Calculated properties

[r2SCAN] tetragonal CuReO4 (space group I41cd, #110): n(Cu 3d) per atom summed over filled states = 9.6, occupied Cu 3d band centre relative to the VBM = -0.63 eV, n(Re 5d) per atom summed over filled states = 4.0, occupied Re 5d band centre relative to the VBM = -6.80 eV, n(O 2p) per atom summed over filled states = 4.8, occupied O 2p band centre relative to the VBM = -5.03 eV
[r2SCAN] orthorhombic V2Pd5Au (space group Pbam, #55): magnitude of m_s(V) with SOC = 2.06 μ_B
[r2SCAN] tetragonal BaCu2F8 (space group I-4, #82): CBM effective mass = 19.00 m_e
[r²SCAN+U] monoclinic Na4CuTeO6 (space group C2/c, #15): average atomic basin volume of sodium from Bader analysis = 7.9 Å³, average atomic basin volume of copper from Bader analysis = 11.3 Å³, average atomic basin volume of tellurium from Bader analysis = 8.8 Å³, average atomic basin volume of oxygen from Bader analysis = 14.9 Å³